Computed values

formula & space group & method & remark & result \\
\hline
tetragonal FeTi$_2$Zr & #123 & r2SCAN & - & states at the Fermi level 1.14 per eV per atom \\
tetragonal SnGa$_5$Mg$_4$ & #123 & r2SCAN & - & interband ε2 (0.5 eV) 172; interband ε2 (0.75 eV) 81; interband ε2 (1 eV) 45; interband ε2 (1.25 eV) 34; interband ε2 (1.5 eV) 34; interband ε2 (2 eV) 23 \\
orthorhombic PbK$_2$CsCl$_5$ & #71 & r²SCAN+rVV10 & - & electron mass (along a) 0.13 m_e; electron mass (along b) 3.1 m_e \\
monoclinic SnRbPS$_4$ & #11 & HSE06 & - & computed least direct gap 2.45 eV; computed band gap with spin-orbit coupling 2.40 eV; computed least direct gap with spin-orbit coupling 2.42 eV \\
trigonal Mn$_2$MgRb$_3$F$_9$ & #164 & r²SCAN+U & - & net magnetic moment 0.00 μB/atom \\
tetragonal BeMgGeO$_4$ & #82 & r2SCAN & - & mean electron effective mass 0.43 m_e \\
trigonal NiMnSe$_2$O$_8$ & #164 & r²SCAN+U & - & shear modulus 31.0 GPa; Young's modulus 84.0 GPa; Poisson ratio 0.35; density 4.30 g/cm³; hydrostatic bulk modulus 90.2 GPa; universal anisotropy index 1.4 \\
orthorhombic Zn$_2$RhY$_3$ & #65 & r2SCAN & metallic, and in good metals electrons carry most of the heat & electronic thermal conductivity by Wiedemann Franz at 300 K 18 W/(m K); bulk over shear modulus 2.17; longitudinal sound speed 4.44 km/s; transverse sound speed 2.37 km/s; mean sound speed 2.65 km/s; Debye temperature 283 K; minimum lattice thermal conductivity 0.66 W/(m K) \\
tetragonal RhTcYbSi$_2$ & #119 & r2SCAN & - & sizes of spin moments (with spin-orbit coupling, Yb) 0.20 μB \\
CeNiNpO6 & P-31c & r²SCAN+U & - & quadrupole coupling size (O) 2.23 MHz; highest NQR line (O) 0.668 MHz \\
cubic MnLaBaH$_6$ & #216 & r2SCAN & - & field gradient Vzz (Ba) 0.00 ×10²¹ V/m²; field gradient Vzz (La) 0.00 ×10²¹ V/m²; field gradient Vzz (Mn) 0.00 ×10²¹ V/m²; field gradient Vzz (H) 0.63 ×10²¹ V/m²; field gradient's asymmetry (H) 0.12; quadrupole coupling size (H) 0.044 MHz \\
LaYZn2In2 & P-3m1 & r2SCAN & - & reflectance (450 nm) 41 %; reflectance (550 nm) 49 %; reflectance (633 nm) 52 %; reflectance (650 nm) 51 % \\
orthorhombic Al$_3$Cu$_2$CoZr$_2$Hf & #38 & r2SCAN & - & plasma frequency 2.70 eV; rms Fermi velocity 2.57 ×10⁵ m/s; resistivity times mean free path 18.9 ×10⁻¹⁶ Ω m²; lowest plasma frequency 2.34 eV; highest plasma frequency 3.28 eV; resistivity times mean free path along best axis 14.2 ×10⁻¹⁶ Ω m² \\
LiPuCo2P2 & P-3m1 & r2SCAN & - & net magnetic moment 0.00 μB/atom \\
orthorhombic YBa$_3$Se$_4$ & #65 & r²SCAN+rVV10 & - & plasma frequency 3.09 eV; rms Fermi velocity 6.66 ×10⁵ m/s; resistivity times mean free path 34.4 ×10⁻¹⁶ Ω m²; lowest plasma frequency 2.91 eV; highest plasma frequency 3.24 eV; resistivity times mean free path along best axis 31.8 ×10⁻¹⁶ Ω m² \\
monoclinic FePSe & #14 & r2SCAN & - & computed least direct gap 1.25 eV \\
monoclinic InCuTeS & #9 & HSE06 & - & computed band gap 1.09 eV \\
Pt2FeGe & Fmmm & r2SCAN & - & mean Bader charge (Pt) -0.61 e; mean Bader charge (Fe) 0.69 e; mean Bader charge (Ge) 0.53 e \\
monoclinic PaLi$_2$Rb$_2$Se$_4$ & #12 & r²SCAN+rVV10 & - & field gradient Vzz (Rb) -2.00 ×10²¹ V/m²; field gradient's asymmetry (Rb) 0.04; quadrupole coupling size (Rb) 6.46 MHz; highest NQR line (Rb) 3.23 MHz; field gradient Vzz (Li) -0.042 ×10²¹ V/m²; field gradient's asymmetry (Li) 0.63 \\
triclinic NbCs$_3$F$_6$ & #2 & r2SCAN & - & electron density of states mass 13 m_e; effective density of conduction states at 300 K 1.2e+21 per cm³; distance to the next conduction band of its spin 0.63 eV; distance to the conduction bottom of the other spin 0.68 eV; hole density of states mass 21 m_e; effective density of valence states at 300 K 2.5e+21 per cm³ \\
tetragonal thorium disilicide (ThSi$_2$) & #141 & r2SCAN & - & permittivity at 633 nm (ε1) -14; permittivity at 633 nm (ε2) 17 \\
triclinic Mo$_4$La$_5$O$_{16}$ & #1 & r²SCAN+U & - & net magnetic moment 0.12 μB/atom \\
tetragonal Ga$_2$RuSc$_3$ & #123 & r2SCAN & - & states at the Fermi level per eV per atom of its element (Sc 3d) 0.55; states at the Fermi level per eV per atom of its element (Ru 4d) 0.15; states at the Fermi level per eV per atom of its element (Ga 4s) 0.026; states at the Fermi level per eV per atom of its element (Ga 4p) 0.20 \\
rhombohedral BiFrTe$_2$ & #166 & HSE06 & - & computed band gap 1.53 eV \\